Simulation summary

formula  space group  case  theory  result
Ag-Au-Bi compound AgAuBi2  No. 71  -  MACE-MPA-0 (machine-learned potential)  formation energy 0.05 eV atom⁻¹
titania (TiO2)  No. 225  on the lattice of ZrO2  PBE  mean distance to the closest neighbouring atom 2.218 Å; mean bond length between the Ti site and its 8 nearest neighbours 2.218 Å